DFT results

1. ZrWN2(112) surface [Pnma]: r²SCAN surface energy 1.92 J/m2
2. FeNiSi(112) surface [Pnma]: r²SCAN surface energy 2.00 J/m2
3. calcium ferrite-type CaAl2O4 [Pnma], (101) surface: r²SCAN surface energy 1.71 J/m2
4. Mn2MoF7(010) surface [C2]: r²SCAN+U (remark: may be polar) surface energy 0.71 J/m2
5. MoBO3 [R-3c], (01-12) surface: r²SCAN+U surface energy 1.58 J/m2
6. LiSi2N3 [Cc], (110) surface: r²SCAN (remark: may be polar) surface energy 2.24 J/m2
7. NaBaAlTeO6 [F-43m], (100) surface: r²SCAN (remark: may be polar) surface energy 1.19 J/m2
8. Ag3BiCl7(010) surface [Cm]: r²SCAN+rVV10 surface energy 0.35 J/m2
9. Sr2Th4H13 [Pmmm], (010) surface: r²SCAN surface energy 0.90 J/m2
10. lithium alanate(010) surface [Pnc2]: r²SCAN surface energy 0.51 J/m2
11. ErFeC(001) surface [P4_2/mmc]: r²SCAN surface energy 2.14 J/m2
12. aluminium orthophosphate(101) surface [Imma]: r²SCAN surface energy 0.46 J/m2
13. Ba2Fe3IrAs4(111) surface [P4/nmm]: r²SCAN (remark: perhaps lowered by a distortion) surface energy 0.85 J/m2
14. HfMnGe(11-20) surface [P-62m]: r²SCAN surface energy 2.08 J/m2
15. BaY2Te4 [Pnma], (201) surface: r²SCAN (remark: may be polar) surface energy 0.58 J/m2
16. CuZr2N3(21-30) surface [P6_3/mmc]: r²SCAN surface energy 1.62 J/m2
17. C15 YNi2(210) surface, spin polarisation off: r²SCAN surface energy 1.68 J/m2
18. Zr4MnSi(110) surface [P4/mcc]: r²SCAN surface energy 2.24 J/m2
19. Zr6MnRu3Al2O2(111) surface [P4mm]: r²SCAN (remark: perhaps lowered by a distortion) surface energy 1.76 J/m2
20. YAl2Si2(0001) surface [P-3m1]: r²SCAN surface energy 0.88 J/m2
21. ScW2Re2C4 [P63mc], (20-21) surface: r²SCAN (remark: perhaps lowered by a distortion) surface energy 2.75 J/m2
22. Ti4V4N7 [I4/mmm], (001) surface: r²SCAN surface energy 1.54 J/m2
23. germanium(IV) oxide(011) surface [Pnma]: r²SCAN surface energy 0.56 J/m2
24. chalcopyrite CdSnAs2 [I-42d], (103) surface: r²SCAN+rVV10 surface energy 0.72 J/m2
25. TaMnAl(110) surface [Imma]: r²SCAN surface energy 2.63 J/m2
26. Ni4PdPt [P4/mmm], (100) surface: r²SCAN surface energy 2.18 J/m2
27. SrSi6(001) surface [Cmcm]: r²SCAN surface energy 0.71 J/m2
28. epsilon-Fe3Ge(11-20) surface: r²SCAN surface energy 1.81 J/m2
29. Ni4AlSi3(10-12) surface [P-6m2], spin polarisation off: r²SCAN surface energy 1.67 J/m2
30. rhenium(IV) oxide(100) surface [Pbcn]: r²SCAN+rVV10 surface energy 2.37 J/m2
31. VSiO3 [C2/c], (130) surface: r²SCAN+U surface energy 1.47 J/m2
32. CdTe [P-3m1], (01-13) surface: r²SCAN+rVV10 surface energy 0.21 J/m2